Within r2SCAN, Rh4Cu [R-3m] is found to have an enthalpy of formation of 0.03 eV per atom.

SrRhSn4 [Cmcm] was studied in r2SCAN+rVV10, where its enthalpy of formation equals -0.51 eV per atom.

Within r2SCAN+rVV10, ScHfBi [I4/mmm] (no spin) is found to have an enthalpy of formation of -0.48 eV per atom.

Na4Ni5O10 [P-1] was studied in r2SCAN+U+rVV10, where its enthalpy of formation equals -1.27 eV per atom.

Zr5NiSn3 [P6_3/mcm] was studied in r2SCAN, where its enthalpy of formation equals -0.61 eV per atom.

Within r2SCAN, Co11Ga24Al [I4/mmm] is found to have an enthalpy of formation of -0.16 eV per atom.

Within optB86b-vdW, PbIBr2 [C2/m] is found to have an enthalpy of formation of -0.64 eV per atom.

SrLuCuSe3 [Cmcm] was studied in r2SCAN, where its enthalpy of formation equals -1.75 eV per atom.

Within r2SCAN, CoNiSb2 [P-3m1] is found to have an enthalpy of formation of -0.13 eV per atom.

ZrTi4Be5 [P4/mmm] was studied in r2SCAN+rVV10, where its enthalpy of formation equals -0.14 eV per atom.

Within r2SCAN, AcRh2In2 [P4/nmm] is found to have an enthalpy of formation of -0.65 eV per atom.

Ge2As2Te5 [P-3m1] was studied in rev-vdW-DF2, where its enthalpy of formation equals -0.04 eV per atom.